Calculated properties

| Crystal | System | Functional | Remark | Result |
|---|---|---|---|---|
| the aqueous equilibrium [Ce(H2PO4)(H2O)7]²⁺ + H2O ⇌ [Ce(HPO4)(H2O)8]⁺ + H⁺ | ligand, in any protonation state: phosphate | ωB97M-V/SMD//B3LYP-D4 with 12 explicit outer waters | this method missed its lab check; the method's mean absolute error on like measurements is 1.6 log units | pKa at 25 °C 2.2; standard Gibbs energy of reaction at 25 °C 12.4 kJ/mol |
| deprotonation of [WO2F(OH)(H2O)2] to [WO2F(OH)2(H2O)]⁻ and H⁺ in aqueous solution | - | PBE0-D3(BJ)/SMD//B3LYP-D4 with no outer waters and a literature proton hydration energy | the same calculation in ωB97M-V/SMD missed its lab check; the method's mean absolute error on like measurements is 4.1 log units | pKa at 25 °C 3.4 |
| deprotonation of [NbO(O2)(OH)(H2O)3] to [NbO(O2)(OH)2(H2O)2]⁻ and H⁺ in aqueous solution | ligand, in any protonation state: peroxide | ωB97M-V/SMD//B3LYP-D4 with 12 explicit outer waters plus a DLPNO-CCSD(T) correction found without them | the same calculation in ωB97M-V/SMD missed its lab check; the method's mean absolute error on like measurements is 1.9 log units | pKa at 25 °C 6.7 |
| reaction [MoO3(C2H3O2)(H2O)]⁻(aq) ⇌ [MoO3(C2H3O2)(OH)]²⁻(aq) + H⁺(aq) | ligand, in any protonation state: acetate | PBE0-D3(BJ)/SMD//B3LYP-D4 with 12 explicit outer waters | the same calculation in ωB97M-V/SMD missed its lab check; the method's mean absolute error on like measurements is 2.2 log units; a species often fell apart among outer waters | pKa at 25 °C 3.6 |
| reaction [Ru(NH3)(H2O)5]²⁺ ⇌ [Ru(NH3)(OH)(H2O)4]⁺ + H⁺ in aqueous solution | - | ωB97M-V/SMD//B3LYP-D4 with no outer waters and a literature proton hydration energy | this method missed its lab check; the method's mean absolute error on like measurements is 4.1 log units | pKa at 25 °C 9.8; standard Gibbs energy of reaction at 25 °C 55.8 kJ/mol |
| aqueous equilibrium [Ce(NH3)(H2O)8]³⁺ ⇌ [Ce(NH3)(OH)(H2O)6]²⁺ + H2O + H⁺ | - | PBE0-D3(BJ)/SMD//B3LYP-D4 with 12 explicit outer waters | the same calculation in ωB97M-V/SMD missed its lab check; the method's mean absolute error on like measurements is 2.2 log units | pKa at 25 °C 6.8 |
| deprotonation of [VOF3(H2O)2] to [VOF3(OH)(H2O)]⁻ and H⁺ in aqueous solution | - | ωB97M-V/SMD//B3LYP-D4 with 12 explicit outer waters | this method missed its lab check; the method's mean absolute error on like measurements is 1.6 log units | pKa at 25 °C 1.7; standard Gibbs energy of reaction at 25 °C 9.8 kJ/mol |
| the aqueous equilibrium [Cu(C4H5O6)(H2O)5]⁺ ⇌ [Cu(C4H4O6)(H2O)3] + 2 H2O + H⁺ | ligand, in any protonation state: L-tartrate | PBE0-D3(BJ)/SMD//B3LYP-D4 with 12 explicit outer waters | the same calculation in ωB97M-V/SMD missed its lab check; the method's mean absolute error on like measurements is 2.2 log units | pKa at 25 °C -5.1 |
| reaction [Al(HO2)(H2O)5]²⁺ ⇌ [Al(HO2)(OH)(H2O)4]⁺ + H⁺ in aqueous solution | ligand, in any protonation state: peroxide | PBE0-D3(BJ)/SMD//B3LYP-D4 with no outer waters and a literature proton hydration energy | the same calculation in ωB97M-V/SMD missed its lab check; the method's mean absolute error on like measurements is 4.1 log units | pKa at 25 °C 1.8 |
| aqueous equilibrium [Co(OH)3(H2O)2]⁻ ⇌ [Co(OH)4]²⁻ + H2O + H⁺ | - | ωB97M-V/SMD//B3LYP-D4 with 12 explicit outer waters | this method missed its lab check; the method's mean absolute error on like measurements is 1.6 log units | pKa at 25 °C 12.5; standard Gibbs energy of reaction at 25 °C 71.5 kJ/mol |
| [Mg(HO2)(H2O)5]⁺ = [Mg(HO2)(OH)(H2O)3] + H2O + H⁺ (aqueous) | ligand, in any protonation state: peroxide | r2SCAN-D4/SMD//B3LYP-D4 with no outer waters and a literature proton hydration energy | the same calculation in ωB97M-V/SMD missed its lab check; the method's mean absolute error on like measurements is 4.0 log units | pKa at 25 °C 14.0 |
| aqueous equilibrium HBr ⇌ Br⁻ + H⁺ | - | r2SCAN-D4/SMD//B3LYP-D4 with no outer waters and a literature proton hydration energy | the same calculation in ωB97M-V/SMD missed its lab check; the method's mean absolute error on like measurements is 3.4 log units | pKa at 25 °C -4.1 |